First-principles data

Sr2ScNbO6 (#127) was studied in GGA-PBEsol, where its formation enthalpy equals -3.17 eV/atom.

Nb3Au2 (#139) was studied in LDA (remark: doubtful: it includes the strain energy of another functional's geometry), where its formation enthalpy equals -0.17 eV/atom.

Within HSE, MgAu5Hg2 (#139) (remark: doubtful: it includes the strain energy of another functional's geometry) is found to have a formation enthalpy of -0.16 eV/atom.

Within r²SCAN, CdGa4P4Se (#160) is found to have a formation enthalpy of -0.52 eV/atom.

Ti2NbCoSi4 (#47) was studied in LDA, where its formation enthalpy equals -0.48 eV/atom.

Within MACE-MPA-0 (machine-learned potential), K2PdTe2 (#36) is found to have a formation enthalpy of -0.81 eV/atom.

CuTa2O6 (Cmmm) was studied in WC (remark: doubtful: it includes the strain energy of another functional's geometry), where its formation enthalpy equals -2.43 eV/atom.

HfCo5 (#216) was studied in PET-OMat-S (machine-learned potential), where its formation enthalpy equals -0.15 eV/atom.

Within AM05, Ag2Cu5 (#166) (remark: doubtful: it includes the strain energy of another functional's geometry) is found to have a formation enthalpy of 0.09 eV/atom.

Within PET-MAD-S 1.6 (machine-learned potential), Ti5N4 (#166) is found to have a formation enthalpy of -1.82 eV/atom.

La3ScSb5 (#193) was studied in r²SCAN (remark: doubtful: it includes the strain energy of another functional's geometry), where its formation enthalpy equals -1.25 eV/atom.

Within LAK, Ga4PAsSb2 (#121) (remark: doubtful: it includes the strain energy of another functional's geometry) is found to have a formation enthalpy of -0.34 eV/atom.